Computed values

At the DFT (r2SCAN) level, MgAg₂Cd in Fm-3m, no. 225 shows an electrons per atom (filled shells, Ag 4d) of 9.9, a band centre from the Fermi level (filled shells, Ag 4d) of -5.26 eV, an electrons per atom (filled shells, Cd 4d) of 10 and a band centre from the Fermi level (filled shells, Cd 4d) of -9.33 eV.

According to DFT (r2SCAN), NbRh₆Ga₅ in Immm, no. 71 has a colour CIELAB (L*) of 78, a colour CIELAB (a*) of -2, a colour CIELAB (b*) of 1 and a colour CIELAB (C*) of 3.

At the r2SCAN+rVV10 level, Ba₃B₂S₆ in C2/c, no. 15 shows a mean Bader charge (Ba) of 1.51 e, a mean Bader charge (B) of 1.72 e and a mean Bader charge (S) of -1.33 e.

According to r2SCAN+rVV10, BaAg₂SnTeS₃ in P1, no. 1 has a shear modulus of 14.0 GPa, a Young's modulus of 36.5 GPa, a Poisson ratio of 0.31, a density of 5.39 g/cm³, a hydrostatic bulk modulus of 29.8 GPa and a universal anisotropy index of 0.97.

According to DFT (r2SCAN), Ba₂Pt₆AlP in R-3m, no. 166 has a colour CIELAB (L*) of 75, a colour CIELAB (a*) of -1, a colour CIELAB (b*) of -1 and a colour CIELAB (C*) of 1.

At the DFT (r2SCAN) level, Hf₃VMn₈ in P3m1, no. 156 (remark: metallic, and in good metals electrons carry most of the heat) shows a bulk over shear modulus of 0.96, a longitudinal sound speed of 4.78 km/s, a transverse sound speed of 3.16 km/s, a mean sound speed of 3.46 km/s, a Debye temperature of 413 K and a minimum lattice thermal conductivity of 1.0 W/(m K).

According to r2SCAN+rVV10, BaSc2Te4 in Cmcm has an electrons per atom (filled shells, Te 5p) of 4.9 and a band centre from the valence band top (filled shells, Te 5p) of -2.31 eV.

At the DFT (r2SCAN) level, Fe₂CoPt₃ in Cmmm, no. 65 shows a formation energy of -0.3 eV per atom.